DFT results

Q: What does one-shot HSE06 on r2SCAN+rVV10 orbitals and geometries give for a freestanding (101)-oriented tetragonal ZrO2 (P42/nmc) thin film with a thickness of 6 cation layers (indexed on a 3.6 × 3.6 × 5.2 Å cell, bare, doped with 1 N for O and 1 F for O per 45 Å² cell, dopants in the second cation layer) (remark: the same calculation in r2SCAN+rVV10 missed its lab check)?
A: The segregation energy from the film's middle (negative if favorable) is -0.289 eV per N.

Q: What does r2SCAN on r2SCAN+rVV10 geometries give for a free-standing (111) film of 6 cation layers cut from monoclinic (P21/c) HfO2 (bare, doped with 2 N for O and 1 O vacancy per 49 Å² cell, dopants in the second cation layer) (remark: the same calculation in r2SCAN+rVV10 missed its lab check; includes a lasting rearrangement of the host; includes a move of the O vacancy to the surface)?
A: The segregation energy from the film's middle (negative if favorable) is -0.375 eV per N.